Simulation summary

C-type yttrium(III) oxide, N_O-Al_Y complex, charge 0, spin 1/2, on the Y site with 6 O at a mean 2.28 Å, about C1 symmetry, nucleus: Y with 5 O at 2.17 to 2.36 Å and 1 N at 2.56 Å, 2.56 Å from the atom with the most spin
functional: DD-PBE0 on HSE06 geometries
remark: the isotropic part lacks core polarization
isotropic hyperfine constant a of yttrium-89: -12.8 MHz
⁸⁹Y dipolar hyperfine coupling constant T (A∥ = A_iso + 2T): -3.75 MHz